First-principles data

A surface W atom (bonded to H and 10 W, and to C of the adsorbate; level with the adsorbate-free surface's top heavy atom) beside reacted GaEt3 (split into C4H10Ga (on W) and C2H5 (on W)) on W(110) (clean surface) (adsorbate coverage of 0.88 per nm²) was studied in RPBE ΔSCF on r²SCAN+rVV10 geometries (remark: its lab check passed, but had no case like this; other products may be lower), where its W 4f7/2 binding energy (referenced to the Fermi level, calibrated to one measured line) equals 31.27 eV and its W 4f7/2 chemical shift referenced to the substrate's own W 4f7/2 line equals -0.12 eV.